Simulation summary

HSE06 on r2SCAN geometries predicts that an H atom (neighbours Zn at 1.59 Å (which has 3 O), Zn at 1.88 Å (4 O); nearest O at 2.56 and 2.62 Å) at an O vacancy holding one H (charge 0; as H on metal; the missing O was bonded to 4 Zn; nearest metals Zn at 1.9 Å, Zn at 1.9 Å, Zn at 2.2 Å, Zn at 2.7 Å and Zn at 2.9 Å) in amorphous Ga-Zn oxide (Ga:Zn = 1:5) (remark: a learned potential made the glass; it may ionize in a larger cell; this form is never the stable one in HSE06) has a net s spin on the atom (in its PAW sphere) of 0.013 electrons.
r²SCAN predicts that an O atom (bonded to 3 Zn; 2.96 Å from the defect) at interstitial H (charge -1; as H on metal; nearest metals Ga at 1.6 Å, Zn at 1.8 Å, Zn at 3.0 Å, Ga at 3.4 Å and Ga at 3.4 Å) in amorphous Ga-Zn mixed oxide with a molar Ga-to-Zn ratio of 2:1 (remark: not checked against measurements; a learned potential made the glass; usually not the lowest form at this charge; without the cell's charged background, about 0.2 eV higher per unit of positive charge; with the core hole its sign may differ) has an initial-state O 1s binding-energy shift (relative to its element's mean in the defect-free film) of -1.16 eV and an initial-state O 1s binding-energy shift (relative to the same atom without the defect) of -0.21 eV.
optB88-vdW//rev-vdW-DF2 predicts that the reaction Rh(cod)(Cp)* → Rh(cod)* + (Cp)* on Rh(111) precovered with 7.6 O per nm² (1.57 nm² cell, cod: 1,5-cyclooctadiene) (remark: the same calculation in rev-vdW-DF2 missed its lab check on clean surfaces' barriers; the layer has a lower arrangement that the search missed; the search may have missed a lower arrangement of the layer; the path may rise further; any barrier to entering the layer is left out; only an estimate, as no saddle converged) has an energy of the transition state relative to the gas-phase reactant of -0.76 eV.
r2SCAN+rVV10 with HSE06 band edges predicts that an interstitial oxygen atom (O_i) in Al2SbAs (P-4m2) (an ordered alloy) (remark: a lower state may be missing; a charge may not be stable) has a highest stable charge of 1 e.
HSE06-D3(BJ)//r2SCAN+rVV10 gives the etch reaction NiF2(s) + 2 NH3(g) → NiF2(NH3)2(g) of bulk crystalline NiF2 (P42/mnm) (remark: only r2SCAN+rVV10 has a lab check's verdict; a structure isn't fully relaxed; another spin state is close in energy) an overall reaction energy per atom removed of 1.03 eV.
HSE06 on r2SCAN geometries predicts that an In atom (bonded to 6 O; 2.76 Å from the defect) at interstitial H (charge -1; as a hydroxyl; nearest metals In at 2.7 Å, In at 2.8 Å, Zn at 2.9 Å, In at 3.2 Å and In at 3.3 Å) in amorphous In-Ga-Zn oxide (In:Ga:Zn = 10:1:1) (remark: such values missed their lab check, which had only other elements; a learned potential made the glass; it may ionize in a larger cell; metals trap two of the electrons, and in HSE06 such forms are almost never as stable as charge +1) has a quadrupole coupling C_Q of ¹¹⁵In of 265 MHz.
rev-vdW-DF2 predicts that an ordered monolayer of the aminosilane C8H21NSi (O-H* + R-SiMe2(NMe2) → O-SiMe2R* + HNMe2, R = butyl) on Si(111), with one OH on each top Si atom (3.13 molecules per nm², 2 per cell) has a number of gauche bonds in the tails of 0 per cell, a mean number of bonds to the surface of 1 per molecule and a mean bond length from the molecule's Si to the surface's O of 1.67 Å.
HSE06 on r2SCAN geometries predicts that an In atom (with a share of the trapped electrons; neighbours O at 2.07, 2.11, 2.26 and 2.28 Å; nearest metal In at 3.14 Å; 1.95 Å from the defect) at an O vacancy (charge 0; the missing O was bonded to 4 In; nearest metals In at 2.0 Å, In at 2.2 Å, In at 2.5 Å, In at 2.5 Å and In at 3.4 Å) in In2O3 in the amorphous state (remark: such values missed their lab check, which had only other elements; a learned potential made the glass; it may ionize in a larger cell) has a quadrupole coupling C_Q of ¹¹⁵In of -215 MHz and a field-gradient asymmetry η of 0.38.